* holmium phosphide in Fm3̄m, #225: r2SCAN meta-GGA R(450 nm) 33 %, R(550 nm) 34 %, R(633 nm) 37 %, R(650 nm) 37 %
* SnAu₃Ba₄ in Pmm2, #25: r2SCAN meta-GGA R(450 nm) 36 %, R(550 nm) 38 %, R(633 nm) 47 %, R(650 nm) 48 %
* AgRh₃Sr₂Sb₄ in P4̄m2, #115: r2SCAN meta-GGA R(450 nm) 29 %, R(550 nm) 45 %, R(633 nm) 53 %, R(650 nm) 55 %
* Rh₂NiTa₂ in Cmc2₁, #36: r2SCAN meta-GGA R(450 nm) 51 %, R(550 nm) 48 %, R(633 nm) 47 %, R(650 nm) 48 %
* Ga₂Ni₂Y in I4/mmm, #139: r2SCAN meta-GGA R(450 nm) 46 %, R(550 nm) 57 %, R(633 nm) 65 %, R(650 nm) 66 %
* Au₄Mg₂Sr₂Ba₃ in P3̄m1, #164: r2SCAN+rVV10 R(450 nm) 66 %, R(550 nm) 66 %, R(633 nm) 69 %, R(650 nm) 70 %
* Ta₄SiTe₄ in Pbam, #55: r2SCAN+rVV10 R(450 nm) 35 %, R(550 nm) 39 %, R(633 nm) 43 %, R(650 nm) 45 %
* Hf3Zr2In3 in Pmmm: r2SCAN meta-GGA R(450 nm) 46 %, R(550 nm) 50 %, R(633 nm) 54 %, R(650 nm) 55 %
* NbCe₄O₁₀ in R3̄m, #166: r2SCAN+U R(450 nm) 30 %, R(550 nm) 23 %, R(633 nm) 21 %, R(650 nm) 21 %
* Zr3Ag2Zn in P4/mmm: r2SCAN meta-GGA R(450 nm) 47 %, R(550 nm) 54 %, R(633 nm) 57 %, R(650 nm) 58 %
* Al₄Ga₂Zn in R3̄m, #166: r2SCAN meta-GGA R(450 nm) 91 %, R(550 nm) 91 %, R(633 nm) 90 %, R(650 nm) 90 %
* Bi₄CdBa₂Li₃ in P4̄m2, #115: r2SCAN+rVV10 R(450 nm) 46 %, R(550 nm) 37 %, R(633 nm) 33 %, R(650 nm) 33 %
* PrPdSn in Pnma: r2SCAN meta-GGA R(450 nm) 39 %, R(550 nm) 42 %, R(633 nm) 44 %, R(650 nm) 44 %
* GaNbTa₆ in Pm3̄, #200: r2SCAN meta-GGA R(450 nm) 56 %, R(550 nm) 61 %, R(633 nm) 62 %, R(650 nm) 63 %
* VZrSi in P4/nmm, #129: r2SCAN meta-GGA R(450 nm) 55 %, R(550 nm) 56 %, R(633 nm) 56 %, R(650 nm) 57 %
* Mo₅W₂V₅ in C2/m, #12: r2SCAN meta-GGA R(450 nm) 57 %, R(550 nm) 58 %, R(633 nm) 60 %, R(650 nm) 61 %
* Y4In5Ga2 in P2/m: r2SCAN meta-GGA R(450 nm) 55 %, R(550 nm) 52 %, R(633 nm) 54 %, R(650 nm) 54 %
* Sn₃Nb in Imm2, #44: r2SCAN meta-GGA R(450 nm) 60 %, R(550 nm) 54 %, R(633 nm) 55 %, R(650 nm) 54 %
* PtCoBa₂N in P4/mmm, #123: r2SCAN meta-GGA R(450 nm) 43 %, R(550 nm) 44 %, R(633 nm) 45 %, R(650 nm) 45 %
* Au₃Cs₄ in I4̄3d, #220: r2SCAN meta-GGA R(450 nm) 13 %, R(550 nm) 7 %, R(633 nm) 2 %, R(650 nm) 2 %
* AlAu₂Ca₂ in C2/c, #15: r2SCAN meta-GGA R(450 nm) 66 %, R(550 nm) 69 %, R(633 nm) 71 %, R(650 nm) 71 %
* CuZrGeAs in P4/nmm, #129: r2SCAN meta-GGA R(450 nm) 52 %, R(550 nm) 57 %, R(633 nm) 59 %, R(650 nm) 59 %
* CuPdPtSe4 in Imma: r2SCAN meta-GGA R(450 nm) 48 %, R(550 nm) 52 %, R(633 nm) 48 %, R(650 nm) 48 %
* InPt₆Mn in P4/mmm, #123: r2SCAN meta-GGA R(450 nm) 65 %, R(550 nm) 59 %, R(633 nm) 59 %, R(650 nm) 59 %